First-principles data

amorphous InGaZnO4 (a-InGaZnO4), O atom (bonded to 1 In, 1 Ga and 1 Zn at 1.93 to 2.07 Å), quenched sample no. 5, free of defects
functional: HSE06 on r2SCAN geometries
remark: such values missed their lab check; a learned potential made the glass; the sign means little, as η is near 1
nuclear quadrupole coupling constant C_Q of ¹⁷O: 3.30 MHz